cristobalite-type BPO4 (I-4), +1.6% biaxial strain in the (001) plane, other dimensions held by HSE06@PBE → calculated Eg 9.30 eV
ordered Sn0.75Si0.25S2 (#164) by PBE+D3(BJ) → mean atomic volume 21.3 Å3/atom